First-principles data

Formula  Symmetry  System  Method  Remark  Result
Cr3N2  R-3m  -2.4% uniaxial strain along [1-100], other dimensions held  r2SCAN  -  calculated band gap 0.0 eV
SnHgS₂  P3̄m1, trigonal  -  HSE06  doubtful: it relaxed to a cell whose proportions differ from the given one's by over 8%  calculated band gap 0.5 eV
SrSbAs  P3m1, trigonal  -  PBEsol  -  formation energy -0.6 eV per atom
TiSn₃S₆Te₂  P3m1, trigonal  uniaxial [112̄0] strain of -1.5%  r²SCAN+D3(BJ)  -  density of states within about 0.4 eV of the Fermi level 0.257 states/eV per atom; energy relative to the unstrained cell 1.758 meV/atom; uniaxial stress, positive in tension -1.602 GPa
Ag2HgSnS3Se  Cm  +2% uniaxial strain along [010]  BEEF-vdW  -  lowest optical phonon at the zone centre (negative if imaginary) 18.37 cm⁻¹
Ti2GaN  R3m  -  PET-OMAD-S (machine-learned potential)  without LO-TO splitting  highest zone-center phonon frequency 611 cm⁻¹
VTl₂F₄  I4/mmm, tetragonal  +0.8% (001) biaxial strain  HSE06  doubtful  calculated band gap 1.3 eV
Hf₂NbSe₂Te₄  P3m1, trigonal  uniaxial [112̄0] strain of +1.5%  TM  -  density of states within about 0.2 eV of the Fermi level 0.406 states/eV per atom
Sr2BaAl  P4mm  -  SevenNet-0 (machine-learned potential)  -  elastic constant C44 8.37 GPa; Poisson's ratio (Hill average) 0.308; longitudinal speed of sound in a polycrystal 2.921 km/s; transverse speed of sound in a polycrystal 1.540 km/s; elastic Debye temperature 143.9 K
Cu2HgSiSe2Te2  C2  -  r2SCAN  doubtful: the gap is so narrow that the bands may be inverted  mean electron effective mass 0.05 electron masses
GaAl4P5  R3m  -  PBEsol  -  mean electron effective mass 0.33 electron masses
BaPd₂Au₄  I4/mmm, tetragonal  -  r2SCAN  -  density of states within about 0.2 eV of the Fermi level 0.343 states/eV per atom